formula & symmetry & system & functional & result \\
\hline
C14 TaCo$_2$ & - & scandium substitutional on tantalum, 1 in 12 & r²SCAN & density of states within about 0.4 eV of the Fermi energy 1.168 states/eV per atom; spin polarisation near the Fermi level -16.40 %; total spin moment per cell 36.55 Bohr magnetons; largest on-site spin moment 1.696 Bohr magnetons \\
(0001) VRu$_3$ surface & P6$_3$/mmc, #194 & 4.2 Å film & mBEEF & density of states within about 0.2 eV of the Fermi energy 1.257 states/eV per atom \\
Ta$_3$WTi$_2$C$_6$ & P-1, #2 & neutral tantalum vacancy defect (site 1 of 2), 24-atom cell & r²SCAN & average nearest-neighbor outward relaxation at the defect site 0.055 Å; largest displacement of a host atom 0.155 Å \\
InGa2AlO6 & C2/c & (010) surface, 9.0 Å film & SevenNet-0 (machine-learned potential) & surface energy per unit area 1.0 J m-2 \\
(110) ScAg$_2$Zn surface & P4mm, #99 & 11.7 Å film & PET-OMAD-S (machine-learned potential) & surface energy per unit area 1.1 J m-2 \\
Mg$_2$Pd$_3$Si & R-3m, #166 & neutral palladium antisite on the silicon site, 24-atom cell & GGA-PBEsol & density of states within about 0.4 eV of the Fermi energy 0.356 states/eV per atom \\
W8Ge2GaSi13 & I4mm & close pair & GGA-PBEsol & density of states within about 0.4 eV of the Fermi energy 0.204 states/eV per atom \\
HfTi$_4$C$_2$N$_3$ & R3m, #160 & neutral hafnium vacancy defect, 40-atom cell, from the pure elements & PET-OMat-S (machine-learned potential) & formation enthalpy 4.7 eV \\